{"formula": "Br6 Cl2 Hg1 Na6", "sg": "Fm-3m", "xc": "r2SCAN+rVV10", "mean electron mass [m_e]": 0.48}
{"formula": "hexagonal potassium lithium sulfate", "xc": "r²SCAN", "mean electron mass [m_e]": 0.61}
{"formula": "F6 K2 O4 S1 Sb2", "sg": "P21/c", "xc": "r²SCAN", "mean electron mass [m_e]": 3.70}
{"formula": "Se9 V2", "sg": "C2/c", "xc": "r2SCAN+rVV10", "mean electron mass [m_e]": 1.60}
{"formula": "Ca2 Nb1 O6 Y1", "sg": "C2/m", "xc": "r²SCAN", "mean electron mass [m_e]": 0.99}
{"formula": "Br8 Li2 Pa1 Sr1", "sg": "P-1", "xc": "r2SCAN+rVV10", "mean electron mass [m_e]": 10.00}
{"formula": "BaBi15Ti12O48", "sg": "P1", "xc": "r²SCAN", "mean electron mass [m_e]": 24.00}
{"formula": "C16H13N3O4", "sg": "P-1", "xc": "r2SCAN+rVV10", "mean electron mass [m_e]": 29.00}
{"formula": "H6 K3 P1", "sg": "Cmc21", "xc": "r²SCAN", "mean electron mass [m_e]": 1.10}
{"formula": "K3CdH5", "sg": "I4/mcm", "xc": "r²SCAN", "mean electron mass [m_e]": 0.71}
{"formula": "At3 Cs2 K1", "sg": "P-3m1", "xc": "r2SCAN+rVV10", "mean electron mass [m_e]": 0.30}
{"formula": "Pb1 Rb1 Sc1", "sg": "P4/nmm", "xc": "r²SCAN", "mean electron mass [m_e]": 2.90}
{"formula": "As1 Cu1 F7", "sg": "Imma", "xc": "r²SCAN", "mean electron mass [m_e]": 9.50}
{"formula": "NaLi2MnBr6", "sg": "P1", "xc": "r2SCAN+U+rVV10", "mean electron mass [m_e]": 2.80}
{"formula": "As1 Be1 Ge1 P1", "sg": "I212121", "xc": "r²SCAN", "mean electron mass [m_e]": 0.41}
{"formula": "LiPb2YSe4", "sg": "P2/m", "xc": "r2SCAN+rVV10", "mean electron mass [m_e]": 0.50}
{"formula": "Cl3 Pa1", "sg": "Cmcm", "xc": "r2SCAN+rVV10", "mean electron mass [m_e]": 1.90}
{"formula": "C4 Na2 O8 Sn1", "sg": "C2/c", "xc": "r²SCAN", "mean electron mass [m_e]": 4.60}
{"formula": "Mg3ZnO4", "sg": "P-43m", "xc": "r²SCAN", "mean electron mass [m_e]": 0.34}
{"formula": "Br8 K6 Sr1", "sg": "Fm-3m", "xc": "r2SCAN+rVV10", "mean electron mass [m_e]": 0.40}
{"formula": "SbH (antimony monohydride)", "sg": "C2/m", "xc": "r2SCAN+rVV10", "mean electron mass [m_e]": 0.34}
{"formula": "C6H9ClN2O2", "sg": "C2/c", "xc": "r2SCAN+rVV10", "mean electron mass [m_e]": 3.10}
{"formula": "Ac1 Cd2 Li1 O4", "sg": "Cmcm", "xc": "r²SCAN", "mean electron mass [m_e]": 0.28}
{"formula": "NiC4N6", "sg": "P42/mnm", "xc": "r²SCAN", "mean electron mass [m_e]": 2.70}
{"formula": "Ag1 F4 Rh1", "sg": "P21/c", "xc": "r²SCAN", "mean electron mass [m_e]": 3.90}
{"formula": "C4H4O4", "sg": "P21/c", "xc": "r2SCAN+rVV10", "mean electron mass [m_e]": 5.60}
{"formula": "Cl1 I1 Pb2 S1", "sg": "P3m1", "xc": "r2SCAN+rVV10", "mean electron mass [m_e]": 0.40}
{"formula": "Fr1 Gd1 S2", "sg": "R-3m", "xc": "r2SCAN+rVV10", "mean electron mass [m_e]": 0.50}
{"formula": "Ac2 Rb1 S6 U1", "sg": "R3", "xc": "r2SCAN+rVV10", "mean electron mass [m_e]": 11.00}
{"formula": "RbY(SO4)2", "sg": "P2/c", "xc": "r²SCAN", "mean electron mass [m_e]": 9.90}
{"formula": "Mn1 O12 Sn3 Sr4", "sg": "Im-3m", "xc": "r2SCAN+U", "mean electron mass [m_e]": 2.70}
{"formula": "Pb4 Se5 Sn1", "sg": "R-3m", "xc": "r2SCAN+rVV10", "mean electron mass [m_e]": 0.15}